DFT results

According to DFT-r2SCAN, Sr$_{2}$SiF$_{8}$ [C2/m] (remark: has imaginary modes) has a phonon ω$_{min}$ (imaginary modes negative) of -16 1/cm, a largest phonon frequency in the Brillouin zone of 880 1/cm and a zone-center wavenumber ν$_{LO}$ of the highest longitudinal mode of 880 1/cm.

According to DFT-r2SCAN, CsCl-type HfPt (remark: has imaginary modes) has a phonon ω$_{min}$ (imaginary modes negative) of -63 1/cm and a largest phonon frequency in the Brillouin zone of 164 1/cm.

According to DFT-r2SCAN, Sr$_{2}$ZnRuO$_{6}$ [C2/m] (remark: has imaginary modes) has a phonon ω$_{min}$ (imaginary modes negative) of -44 1/cm.

According to DFT-r2SCAN, Dy$_{2}$O$_{2}$Te (dysprosium oxide telluride) [I4/mmm] (remark: has imaginary modes) has a phonon ω$_{min}$ (imaginary modes negative) of -33 1/cm, a largest phonon frequency in the Brillouin zone of 602 1/cm and a zone-center wavenumber ν$_{LO}$ of the highest longitudinal mode of 559 1/cm.

At the DFT-r2SCAN level, Ca2ZnGe2O7 [P-421m] (remark: has imaginary modes) shows a phonon ω$_{min}$ (imaginary modes negative) of -76 1/cm, a largest phonon frequency in the Brillouin zone of 868 1/cm and a zone-center wavenumber ν$_{LO}$ of the highest longitudinal mode of 868 1/cm.

At the DFT-r2SCAN level, Sr$_{2}$AlTaO$_{6}$ (strontium aluminum tantalate) [P4/mmm] (remark: has imaginary modes) shows a phonon ω$_{min}$ (imaginary modes negative) of -158 1/cm, a largest phonon frequency in the Brillouin zone of 985 1/cm and a zone-center wavenumber ν$_{LO}$ of the highest longitudinal mode of 822 1/cm.

According to DFT-r2SCAN, Ag2HgSiO4 [Fmm2] (remark: has imaginary modes) has a phonon ω$_{min}$ (imaginary modes negative) of -33 1/cm.

According to DFT-r2SCAN, KAuF6 [R-3m] (remark: has imaginary modes) has a phonon ω$_{min}$ (imaginary modes negative) of -49 1/cm, a largest phonon frequency in the Brillouin zone of 663 1/cm and a zone-center wavenumber ν$_{LO}$ of the highest longitudinal mode of 661 1/cm.

According to DFT-r2SCAN, K$_{3}$Na$_{4}$Si$_{3}$(BF$_{4}$)F$_{18}$ [Imm2] (remark: has imaginary modes) has a phonon ω$_{min}$ (imaginary modes negative) of -27 1/cm, a largest phonon frequency in the Brillouin zone of 1124 1/cm and a zone-center wavenumber ν$_{LO}$ of the highest longitudinal mode of 1124 1/cm.

At the DFT-r2SCAN level, BaUSi2O8 [Cmcm] (remark: has imaginary modes) shows a phonon ω$_{min}$ (imaginary modes negative) of -85 1/cm, a largest phonon frequency in the Brillouin zone of 1258 1/cm and a zone-center wavenumber ν$_{LO}$ of the highest longitudinal mode of 1258 1/cm.

According to r²SCAN+rVV10, MgSb$_{2}$F$_{8}$ [C2/m] (remark: has imaginary modes) has a phonon ω$_{min}$ (imaginary modes negative) of -38 1/cm, a largest phonon frequency in the Brillouin zone of 656 1/cm and a zone-center wavenumber ν$_{LO}$ of the highest longitudinal mode of 656 1/cm.

At the r²SCAN+U level, SrMg$_{2}$NiF$_{8}$ [Cmmm] (remark: has imaginary modes) shows a phonon ω$_{min}$ (imaginary modes negative) of -33 1/cm, a largest phonon frequency in the Brillouin zone of 605 1/cm and a zone-center wavenumber ν$_{LO}$ of the highest longitudinal mode of 605 1/cm.

According to DFT-r2SCAN, ZnSnP$_{4}$O$_{12}$ [C2/c] (remark: has imaginary modes) has a phonon ω$_{min}$ (imaginary modes negative) of -100 1/cm, a largest phonon frequency in the Brillouin zone of 1354 1/cm and a zone-center wavenumber ν$_{LO}$ of the highest longitudinal mode of 1348 1/cm.

At the r²SCAN+U+rVV10 level, VS$_{2}$F$_{5}$ [P1] (remark: has imaginary modes) shows a phonon ω$_{min}$ (imaginary modes negative) of -156 1/cm.

According to r²SCAN+rVV10, Pb$_{3}$SnTe$_{4}$ [Pmn2$_{1}$] (remark: has imaginary modes) has a phonon ω$_{min}$ (imaginary modes negative) of -18 1/cm, a largest phonon frequency in the Brillouin zone of 145 1/cm and a zone-center wavenumber ν$_{LO}$ of the highest longitudinal mode of 144 1/cm.

At the DFT-r2SCAN level, Ta$_{3}$O$_{7}$F [Cmmm] (remark: has imaginary modes) shows a phonon ω$_{min}$ (imaginary modes negative) of -54 1/cm, a largest phonon frequency in the Brillouin zone of 1002 1/cm and a zone-center wavenumber ν$_{LO}$ of the highest longitudinal mode of 963 1/cm.

According to DFT-r2SCAN, SrY$_{2}$GeN$_{4}$ [Cmcm] (remark: has imaginary modes) has a phonon ω$_{min}$ (imaginary modes negative) of -12 1/cm, a largest phonon frequency in the Brillouin zone of 832 1/cm and a zone-center wavenumber ν$_{LO}$ of the highest longitudinal mode of 832 1/cm.

According to DFT-r2SCAN, Mg$_{2}$MnVN$_{4}$ [Pmn2$_{1}$] (remark: has imaginary modes) has a phonon ω$_{min}$ (imaginary modes negative) of -198 1/cm and a largest phonon frequency in the Brillouin zone of 791 1/cm.

According to DFT-r2SCAN, Ba2NdNbO6 [Fm-3m] (remark: has imaginary modes) has a phonon ω$_{min}$ (imaginary modes negative) of -131 1/cm and a largest phonon frequency in the Brillouin zone of 814 1/cm.

According to r²SCAN+U, SrAg$_{2}$NiF$_{6}$ [P2$_{1}$/c] (remark: has imaginary modes) has a phonon ω$_{min}$ (imaginary modes negative) of -16 1/cm, a largest phonon frequency in the Brillouin zone of 459 1/cm and a zone-center wavenumber ν$_{LO}$ of the highest longitudinal mode of 458 1/cm.

At the DFT-r2SCAN level, BaSnGeO$_{5}$ [C2/c] (remark: has imaginary modes) shows a phonon ω$_{min}$ (imaginary modes negative) of -22 1/cm, a largest phonon frequency in the Brillouin zone of 830 1/cm and a zone-center wavenumber ν$_{LO}$ of the highest longitudinal mode of 830 1/cm.

According to DFT-r2SCAN, Ca$_{6}$ON$_{2}$F$_{3}$ [C2/m] (remark: has imaginary modes) has a phonon ω$_{min}$ (imaginary modes negative) of -107 1/cm.

According to DFT-r2SCAN, Ag$_{2}$Bi$_{2}$SeS$_{3}$ [Imm2] (remark: has imaginary modes) has a phonon ω$_{min}$ (imaginary modes negative) of -110 1/cm, a largest phonon frequency in the Brillouin zone of 282 1/cm and a zone-center wavenumber ν$_{LO}$ of the highest longitudinal mode of 229 1/cm.

According to DFT-r2SCAN, SbO(SO$_{4}$) [P$\bar{1}$] (remark: has imaginary modes) has a phonon ω$_{min}$ (imaginary modes negative) of -77 1/cm, a largest phonon frequency in the Brillouin zone of 1267 1/cm and a zone-center wavenumber ν$_{LO}$ of the highest longitudinal mode of 1258 1/cm.